Formula	Case	Functional	Mean length of its F-Mo bonds to the surface (before the kick) [Å]	Bader charge of the kicked F (before the kick) [e]	Mean Bader charge of the Mo bonded to it (before the kick) [e]
(110)-oriented molybdenum with 1.2 × 10¹⁴ fluorine atoms/cm² added to its bare surface	recoil ejection of F from the surface, kick along the outward normal to the F atom, which has 3 F-Mo bonds to the surface and is outermost, 0.84 nm² cell at 0 K	r²SCAN	2.26	-0.72	0.14